DFT results

r2SCAN on HSE06 geometries gives C on O's site next to La on Hf's site in monoclinic HfO2 [P21/c] (charge -2, spin 1/2, on the O site with 4 Hf at a mean 2.20 Å, about C1 symmetry, nucleus: La with 6 O at 2.25 to 2.46 Å and 1 C at 2.37 Å, part of the defect, 2.37 Å from the atom with the most spin) a local spin population from Voronoi analysis of 0.089 electrons.